r2SCAN+rVV10 predicts that P-6m2 MoC (10-10) deposited on P63/mmc SrCuAs (10-10) (remark: this method failed a lab check: work of separation) has a work of interfacial separation of 1.67 J m-2.